First-principles data

According to r2SCAN + transition-state theory, interstitial hydrogen in amorphous gallium zinc oxide (Ga:Zn = 2:1) (168-atom sample no. 5) (remark: a learned potential made the glass; not checked against measurements) has a ratio of the proton's diffusivity to the deuteron's (at 100 °C) of 1.1, a ratio of the proton's diffusivity to the deuteron's (at 200 °C) of 1.2, a ratio of the proton's diffusivity to the deuteron's (at 300 °C) of 1.2 and a ratio of the proton's diffusivity to the deuteron's (at 400 °C) of 1.3.
According to r2SCAN + transition-state theory, interstitial H in amorphous InGaZnO4 of low density (4.75 g/cm³) (168-atom sample no. 6) (remark: a learned potential made the glass; not checked against measurements) has a ratio of the proton's diffusivity to the deuteron's (at 100 °C) of 2.1, a ratio of the proton's diffusivity to the deuteron's (at 200 °C) of 1.8, a ratio of the proton's diffusivity to the deuteron's (at 300 °C) of 1.6 and a ratio of the proton's diffusivity to the deuteron's (at 400 °C) of 1.6.
According to r2SCAN + transition-state theory, interstitial hydrogen in amorphous indium zinc oxide (In:Zn = 5:1) (174-atom sample no. 6) (remark: a learned potential made the glass; not checked against measurements) has a ratio of the proton's diffusivity to the deuteron's (at 100 °C) of 1.6, a ratio of the proton's diffusivity to the deuteron's (at 200 °C) of 1.5, a ratio of the proton's diffusivity to the deuteron's (at 300 °C) of 1.5 and a ratio of the proton's diffusivity to the deuteron's (at 400 °C) of 1.4.
According to r2SCAN + transition-state theory, interstitial H in amorphous In-Ga oxide (In:Ga = 2:1) (180-atom sample no. 4) (remark: a learned potential made the glass; not checked against measurements) has a ratio of the proton's diffusivity to the deuteron's (at 100 °C) of 1.9, a ratio of the proton's diffusivity to the deuteron's (at 200 °C) of 1.9, a ratio of the proton's diffusivity to the deuteron's (at 300 °C) of 1.8 and a ratio of the proton's diffusivity to the deuteron's (at 400 °C) of 1.8.
According to r2SCAN + transition-state theory, interstitial hydrogen in amorphous gallium zinc oxide (Ga:Zn = 1:1) (162-atom sample no. 5) (remark: a learned potential made the glass; not checked against measurements) has a ratio of the proton's diffusivity to the deuteron's (at 100 °C) of 2.2, a ratio of the proton's diffusivity to the deuteron's (at 200 °C) of 1.9, a ratio of the proton's diffusivity to the deuteron's (at 300 °C) of 1.8 and a ratio of the proton's diffusivity to the deuteron's (at 400 °C) of 1.7.
According to r2SCAN + transition-state theory, interstitial H in amorphous In-Ga-Zn-O with an In:Ga:Zn atomic ratio of 2:3:1 (174-atom sample no. 8) (remark: a learned potential made the glass; not checked against measurements) has a ratio of the proton's diffusivity to the deuteron's (at 100 °C) of 2.7, a ratio of the proton's diffusivity to the deuteron's (at 200 °C) of 2.1, a ratio of the proton's diffusivity to the deuteron's (at 300 °C) of 1.8 and a ratio of the proton's diffusivity to the deuteron's (at 400 °C) of 1.7.
At the r2SCAN + transition-state theory level, interstitial hydrogen in amorphous indium zinc oxide (In:Zn = 1:3) (153-atom sample no. 1) (remark: a learned potential made the glass; not checked against measurements) shows a ratio of the proton's diffusivity to the deuteron's (at 100 °C) of 1.8, a ratio of the proton's diffusivity to the deuteron's (at 200 °C) of 1.7, a ratio of the proton's diffusivity to the deuteron's (at 300 °C) of 1.6 and a ratio of the proton's diffusivity to the deuteron's (at 400 °C) of 1.5.